Simulation summary

formula & symmetry & case & functional & remark & log10 of the iodine solubility (atoms per host atom) at 100 °C & log10 of the iodine solubility (atoms per host atom) at 400 °C & log10 of the iodine solubility (atoms per host atom) at 800 °C \\
\hline
cubic CoSi & No. 198 & I_i center, I takes a site of Si and pushes that atom out, under 1 bar each of HI and H2, if no compound forms & RPBE on rescaled r2SCAN geometries & not checked against measurements; the small cell strains the interstitial, raising its energy & -156.9 & -89.4 & -58.0 \\